{"compound": "H2(ads) → 2 H(ads) on Cp-covered Ir(211) (2.2 Cp nm⁻²)", "system": "1.82 nm² cell", "method": "RPBE//rev-vdW-DF2", "remark": "the saddle is mainly another motion than the bond's breaking", "reverse activation barrier from the separately adsorbed products [eV]": 1.11}
{"compound": "amorphous Ga2O3", "system": "O atom (bonded to 3 Ga; 3.96 Å from the defect) at an O vacancy holding one H (charge +1; as H on metal; the missing O was bonded to 3 Ga; nearest metals Ga at 2.0 Å, Ga at 2.0 Å, Ga at 2.2 Å, Ga at 3.1 Å and Ga at 3.3 Å)", "method": "HSE06 on r2SCAN geometries", "remark": "such values missed their lab check; a learned potential made the glass", "C_Q (e²qQ/h) of ¹⁷O [MHz]": 6.01}
{"compound": "AgAlP2S6 monolayer with the CuInP2S6 prototype structure", "system": "relaxed from a polar start, dipole pointing up", "method": "r2SCAN+rVV10", "remark": "not checked against measurements; it has no polar well", "separation of the two outermost atomic planes [Å]": 3.24, "change in electrostatic potential from the vacuum below to the vacuum above [V]": 0.002}
{"compound": "4H-silicon carbide", "space_group": "P63mc, #186", "system": "B at the C position, 4H polytype, charge 0, nearly C3v symmetry, atom: the defect's B, with 4 Si as neighbours", "method": "HSE06 at r2SCAN's lattice", "Einstein wavenumber ν̃_E in the stiffest direction with the remaining atoms held fixed (supercell of 96 sites, one k-point) [cm^-1]": 756}
{"compound": "monoclinic HfO2", "space_group": "P21/c", "system": "Cr on Hf's site, charge -1, 3 unpaired electrons, no free-carrier scattering, 1e20 defects/cm³, averaged over directions", "method": "PBEsol (partly with r2SCAN force constants) + T-matrix and Boltzmann transport", "remark": "the same calculation in r2SCAN missed its lab check on dopants that give free carriers; the defect's scattering is probably a little low; leaves out scattering by the defect's spin or reorientation; the host's anharmonic force constants fit less well than usual", "phononic thermal conductivity k_ph at 200 K [W/mK]": 18.5, "phononic thermal conductivity k_ph at 400 K [W/mK]": 8.85, "phononic thermal conductivity k_ph at 600 K [W/mK]": 6.03}
{"compound": "clean AlN(10-10) slab", "system": "C atom (in C9H24HfN3; bonded to 2 H, N and C; one of 3 alike) of reacted Hf(NEtMe)4 (split into C9H24HfN3 (on Al and N) and C3H8N (on Al)), coverage 0.59 per nm²", "method": "HSE06 ΔSCF on r2SCAN+rVV10 geometries", "remark": "its lab check passed, but had no case like this; other products may be lower", "C 1s BE (vs. E_vac of the adsorbate-free surface, one-point calibration to experiment) [eV]": 290.82}
{"compound": "gaseous RuI2", "system": "name: ruthenium diiodide", "method": "binary-encounter-Bethe (BEB) theory on G0W0 levels//ωB97X-D3(BJ)", "remark": "not checked against measurements", "maximum of the total ionization cross section σ_ion(E) for electron collisions [Å²]": 16.9, "incident electron energy at maximum ionization cross section [eV]": 57}
{"compound": "amorphous indium gallium zinc oxide with an atomic ratio of In:Ga:Zn = 2:3:1", "system": "O atom (bonded to 1 Ga and 2 Zn; 3.54 Å from the defect) at an O vacancy holding one H (charge +1; as H on metal; the missing O was bonded to 2 In and 1 Ga; nearest metals Ga at 1.9 Å, In at 1.9 Å, In at 2.5 Å, Ga at 2.9 Å and Zn at 3.0 Å)", "method": "HSE06 on r2SCAN geometries", "remark": "such values missed their lab check; a learned potential made the glass", "C_Q (e²qQ/h) of ¹⁷O [MHz]": 5.04}
{"compound": "regular Zn-O bond near the interface of amorphous Al2O3 on ZnO(11-20)", "system": "0.1 Å into the ZnO from interface 1, total charge 0, reaction: Zn-O + H2 → Zn-H + H-O", "method": "RPBE", "remark": "one path at one site in one model; the reactants have a lower arrangement; not checked against measurements", "initial-state energy relative to the isolated neutral site and gas-phase H2 [eV]": 2.65}
{"compound": "the aqueous cleavage of the Ge-Ge bond of Ge(GeH3)2(OH)-GeH3 (a cluster model of germanium) by OH⁻ with N(CH3)4⁺", "system": "3 further explicit waters, etchant at 1 mol/L, its parts already together, direct path with no adduct", "method": "LC-ωPBE-D3(BJ)/SMD//B3LYP-D4", "remark": "this method missed its lab check", "reactant-complex free energy at 25 °C, referenced to the free reactants [kJ mol⁻¹]": 1.6, "ΔG of the intermediate vs. separated reactants (bond broken, new group bound to the center, 25 °C) [kJ mol⁻¹]": 59.7, "Gibbs free energy change from the isolated reactants to the second transition state (hydrogen transfer) at 25 °C [kJ mol⁻¹]": 80.8, "product-complex free energy at 25 °C, referenced to the free reactants [kJ mol⁻¹]": 9.1}
{"compound": "bixbyite indium oxide", "system": "Sn–Zn complex (Sn_In–Zn_In), charge +1, spin 1/2, on the In site with 6 O at a mean 2.19 Å and the In site with 6 O at a mean 2.19 Å, about C1 symmetry, nucleus: O with 4 In at 2.15 to 2.29 Å, 2.66 Å from the atom with the most spin", "method": "DD-PBE0 on HSE06 geometries", "remark": "a lower, rearranged state exists", "¹⁷O A_iso [MHz]": -11.8, "¹⁷O dipolar hyperfine coupling T (A∥ = a_iso + 2T) [MHz]": -15.9, "¹⁷O quadrupole coupling constant [MHz]": -1.27, "net unpaired spin inside the atomic Voronoi polyhedron [electrons]": 0.090}
{"compound": "O vacancy in the vicinity of the a-InGaZnO4/a-SiO2 interface (model no. 2)", "system": "0.5 Å into the amorphous InGaZnO4 from interface 1", "method": "HSE06 hybrid DFT", "remark": "one site in one model; a metastable level; the glass itself may hold the carrier; includes a wider rearrangement of the stack; the carrier is trapped on other atoms nearby; this method missed its lab check", "defect level (-1/-2) above E_V of a-InGaZnO4 [eV]": 2.58}
{"compound": "an extra W atom in hydrogenated amorphous silicon carbonitride (SiCN:H) with 39% H", "system": "mean over cells' lowest sites", "method": "PBEsol on r2SCAN geometries", "remark": "not checked against measurements; the glass is a bond-switching model", "trap level E_t − E_v (+/0) [eV]": 0.61}
{"compound": "amorphous indium gallium zinc oxide with an atomic ratio of In:Ga:Zn = 1:3:6", "system": "Zn atom (bonded to 4 O; 2.90 Å from the defect) at an O vacancy holding one H (charge +1; as H on metal; the missing O was bonded to 4 Zn; nearest metals Zn at 2.0 Å, Zn at 2.0 Å, Zn at 2.9 Å, Zn at 2.9 Å and Zn at 3.3 Å)", "method": "HSE06 on r2SCAN geometries", "remark": "such values missed their lab check; a learned potential made the glass; the sign means little, as η is near 1", "zinc-67 quadrupolar coupling C_Q [MHz]": 24.4}
{"compound": "MoN", "space_group": "Pnma", "system": "dissolved Mg, rich limits set by the pure elements or spontaneous vacancies, ignoring other compounds", "method": "PBEsol on r2SCAN geometries", "remark": "not checked against measurements; the perfect host can distort, which makes this less sure; this route is in doubt", "Mo-rich equilibrium activation enthalpy of interstitial diffusion, with its most stable site as the zero of energy [eV]": 10.25, "N-rich equilibrium activation enthalpy of interstitial diffusion, with its most stable site as the zero of energy [eV]": 11.32}
{"compound": "gas-phase dissociation LaCl2(OEt) → LaCl(OEt) + Cl", "method": "ωB97M-V//ωB97X-D3(BJ)", "remark": "not checked against measurements", "0 K bond dissociation energy [eV]": 5.39}
{"compound": "amorphous Y2Si2O7", "system": "reaction Si-O + NH3 → Si-NH2 + H-O of one molecule with one Si-O bond, at one 1.61 Å bond picked for a low transition state, with the attacked Si bonded to 4 O, and the leaving O to 1 Si and 2 Y at angles of 120° and 130° to the bond", "method": "r2SCAN on r2SCAN+rVV10 geometries", "remark": "the same calculation in r2SCAN+rVV10 missed its lab check on reaction energies; a learned potential made the glass; other bonds change too; the search is unsure in glasses with a metal; the attacked bond doesn't fully break", "reaction energy ΔE referenced to the isolated molecule and the bare glass, negative if favorable [eV]": 0.65}
{"compound": "AbbA BccB → AbbA CaaC sliding of GaSe-type Ga2SeTe (Se-Ga-Ga-Te from the bottom) on GaSe-type Ga2SeTe (Te-Ga-Ga-Se from the bottom)", "system": "sites lettered from the bottom, anions in capitals", "method": "r2SCAN+rVV10", "remark": "not checked against measurements; the shear stress is rough", "critical shear stress for interlayer sliding [MPa]": 294}
{"compound": "gadolinium substituted on the hafnium site at the 180° domain wall on (110) in ferroelectric Pca2_1 Hf0.5Zr0.5O2", "system": "with the tetragonal pattern reversed and the polar layers in register, cations ordered in planes that alternate along c, charge -1, defect at (0, 0, 0) of the non-polar parent's cell, one defect per 74 Å² of wall, wall moving with oxygen crossing the cation plane", "method": "LDA on r2SCAN+rVV10 geometries", "remark": "not checked against measurements; depends on the cell's width; uncorrected for its images' field, which can attract the wall", "ΔE_barrier for the DW to pass the defect, overall, easier direction [eV]": 0.302, "maximum cumulative energy rise as the domain wall passes the defect, harder direction [eV]": 0.346}
{"compound": "bimolecular gas-phase exchange SiHCl3 + BBr3 → SiHBrCl2 + BBr2Cl", "method": "ωB97X-D3(BJ)", "reaction entropy change ΔS at 298 K and a pressure of 1 bar [J/(mol K)]": 18.5, "reaction zero-point energy change ΔE_ZPE [kJ mol⁻¹]": 0.2}
{"compound": "rhombohedral Bi2Te3", "space_group": "R-3m", "system": "Pd on Bi's site", "method": "DD-RSH-CAM", "remark": "spin-orbit coupling matters here, and is left out; less sure for a partly filled d or f shell; a charge may not be stable; this method missed its lab check", "trap level E_t − E_v (+/0) [eV]": 0.09, "donor ionization energy (+/0) [eV]": 0.60, "acceptor ionization energy (0/-) [eV]": 0.23, "trap depth E_c − E_t (0/-) [eV]": 0.46, "trap level E_t − E_v (-/2-) [eV]": 0.54, "trap depth E_c − E_t (-/2-) [eV]": 0.15}
{"compound": "amorphous indium gallium zinc oxide with an atomic ratio of In:Ga:Zn = 5:1:3", "system": "Zn atom (bonded to 3 O and 1 H; to 4 O without the defect; 1.74 Å from the defect) at an O vacancy holding one H (charge +1; as H on metal; the missing O was bonded to 1 In, 1 Ga and 1 Zn; nearest metals Ga at 1.7 Å, Zn at 1.8 Å, In at 2.3 Å, Zn at 3.4 Å and In at 3.5 Å)", "method": "LAK on r2SCAN geometries", "remark": "such values missed their lab check; a learned potential made the glass; the sign means little, as η is near 1", "zinc-67 quadrupolar coupling C_Q [MHz]": -20.5}
{"compound": "(10-10)-oriented β-Si3N4 with 4.5 NH2 and 4.5 NH surface species per nm²", "system": "band of the N-H stretch of NH bonded to two Si (2 modes per cell) at the reacting site before the step N-H* + Hf(NMe2)4 → N-Hf(NMe2)3* + HNMe2, 1.3 nm² cell", "method": "r2SCAN+rVV10", "remark": "such values missed their lab check in r2SCAN+rVV10", "harmonic vibrational frequency (intensity-weighted average) [cm^-1]": 3524, "Morse estimate of the anharmonic vibrational wave number [cm^-1]": 3365, "harmonic wavenumber after deuteration (H → D) [cm^-1]": 2574}
{"compound": "Aurivillius-phase strontium bismuth tantalate", "space_group": "Cmc21, #36", "system": "In at the Bi position", "method": "DD-RSH-CAM", "In–O nearest-neighbour bond length for charge 0 [Å]": 2.08, "In off-site displacement, q = 0 [Å]": 0.33, "In–O nearest-neighbour bond length for charge -2 [Å]": 2.42, "In off-site displacement, q = -2 [Å]": 0.34}